Calculated properties

SrTiO3 (perovskite, 8 f.u. cell, 4 Ca in place of Sr), one quasi-random cell, (001) film at -2% biaxial strain, space group P42mc, pseudocubic axes a ≤ b, single domain at 0 K and fixed strain | LDA (remark: the same calculation in r2SCAN+rVV10 missed its lab check; the perovskite cell's tilts and polarity may come from its cation order; for one orientation of the dopants; the cell is polar, so this may be a frozen ferroelectric's response; omits the quantum motion that keeps real SrTiO3 non-polar) | permittivity between fields of ±1 MV/cm (normal to the film): 38.1 | polarization induced by 1 MV/cm (normal to the film, in the stiffer sense): 3.12 μC/cm² | energy density stored at 1 MV/cm (normal to the film, in the stiffer sense): 1.53 J/cm³
anatase TiO2 supercell of 8 formula units with 2 Ti replaced by Al and 1 O vacancy, single quasirandom cell, relaxed to σ = 0, SG P-1, ideal anatase axes a ≤ b, one domain, 0 K, constant strain | LDA (remark: the same calculation in r2SCAN+rVV10 missed its lab check; the anatase cell is partly reconstructed; its symmetry isn't settled) | permittivity between fields of ±1 MV/cm (along b): 20.5 | polarization induced by 1 MV/cm (along b): 1.73 μC/cm² | energy density stored at 1 MV/cm (along b): 0.87 J/cm³
TiO2 in the rutile structure, single-domain C2/c phase at 0 K, (111) thin film with +1% in-plane biaxial strain, axes as in undistorted rutile, a ≤ b, strain held fixed | r2SCAN+rVV10 with PBEsol's Born charges and ε∞ (remark: this method missed its lab check; its symmetry isn't settled; undoped rutile TiO2 comes out much too soft) | permittivity between fields of ±1 MV/cm (normal to the film): 269 | polarization induced by 1 MV/cm (normal to the film): 23.75 μC/cm² | energy density stored at 1 MV/cm (normal to the film): 11.08 J/cm³